ordered GaTe0.75S0.25 (P3m1, trigonal), -1% isotropic strain within the (0001) plane by PET-OMat-S+D3(BJ) (machine-learned potential) → strain-induced change in total energy 1.627 meV per atom, mean in-plane stress σ∥ (positive = tensile) -0.954 GPa
Sb4Se3Te3 (P-1), +1% biaxial strain in the (001) plane by PBE+D3(BJ) (remark: doubtful: it relaxed to a cell whose proportions differ from the given one's by over 8%) → strain-induced change in total energy 1.302 meV per atom, mean in-plane stress σ∥ (positive = tensile) 0.734 GPa